DFT results

| Compound | Symmetry | Case | Functional | Mean surface energy [J/m²] | Mean tensile surface stress averaged over directions [N/m] |
|---|---|---|---|---|---|
| SbAsS3 | Pnma | (102) surface, ending in Sb over S, AsS3 (out of As2S3), S, Sb, As2S2 (out of As2S3) and S and, on the other side, ending in S (out of As2S3) over S, Sb, As (out of As2S3) and 2 S | r²SCAN+rVV10 | 0.25 | 0.0 |